First-principles data

## ordered Zn0.5Cd0.5S0.5Se0.5 (Cm, no. 8), at 1.5 GPa
r2SCAN results
lattice parameter a: 15.01 Å
lattice constant b: 4.014 Å
cell length c: 7.035 Å
mass per unit volume: 5.113 g/cm³
avg. NN distance r_NN: 2.406 Å
distance from selenium to the closest atom in its first coordination shell: 2.441 Å

## 3R-MoSe2 (R3m, no. 160), -1.2% biaxial strain in the (0001) plane
rev-vdW-DF2 results
theoretical smallest direct gap: 1.611 eV
measured: unstrained MoSe2 (P63/mmc): smallest direct gap 1.42 eV (bulk)

## B2 RuSi
PET-OMAD-S (machine-learned potential) results
volume per atom: 12.3 Å³ per atom

## ordered MgS0.5Se0.5 (R-3m, no. 166), -0.5% biaxial strain in the (0001) plane
r2SCAN results
theoretical smallest direct gap: 3.420 eV

## ordered Rb0.5K0.5Au2P (I-4, no. 82)
evGW0@r²SCAN results
theoretical smallest direct gap: 0.892 eV

## ZrSi2C3 (Imm2)
vdW-DF results
formation enthalpy: -0.14 eV atom⁻¹

## InGaNAs (R3m)
r2SCAN results
formation enthalpy: -0.05 eV atom⁻¹

## Hg2ZnSSe2 (P3m1, no. 156)
PBEsol results
remark: without LO-TO splitting
highest Γ-point phonon frequency: 312 cm-1